First-principles data

monoclinic ZrO2, La dopant on a Zr site, charge 0, spin 1/2, about C1 symmetry, nucleus: Zr with 7 O at 2.04 to 2.26 Å, 3.18 Å from the atom with the most spin by HSE06 (remark: a lower, rearranged state exists) => ⁹¹Zr quadrupole coupling constant CQ -21.8 MHz, ηQ 0.59, spin density integrated over the atom's Voronoi cell -0.004 electrons, l = 0 projected spin population in the atom's PAW sphere -0.001 electrons, Nd↑ − Nd↓ in the atom's PAW sphere -0.003 electrons
ordered Hf0.5Zr0.5O2 (space group Pc, no. 7), complex formed by a C dopant on an O site and a vacancy on the O sublattice, polar orthorhombic phase, Hf and Zr in alternate (001) planes, charge -1, spin 1/2, on the O site with 1 Hf and 2 Zr at a mean 2.11 Å and the O site with 2 Hf and 2 Zr at a mean 2.19 Å, about C1 symmetry, nucleus: Zr with 6 O at 2.11 to 2.23 Å, with the most spin by DD-PBE0 on HSE06 geometries (remark: this charge is never the stable one) => ⁹¹Zr quadrupole coupling constant CQ -48.9 MHz, spin density integrated over the atom's Voronoi cell 0.347 electrons
ZrSiO4 (space group I41/amd), vacancy of Si, charge -1, spin 1/2, about C1 symmetry, nucleus: Zr with 8 O at 2.10 to 2.28 Å, 3.1 Å from the atom with the most spin by HSE06 (remark: the state is in doubt) => ⁹¹Zr quadrupole coupling constant CQ -14.0 MHz, ηQ 0.75, spin density integrated over the atom's Voronoi cell 0.003 electrons, Nd↑ − Nd↓ in the atom's PAW sphere 0.002 electrons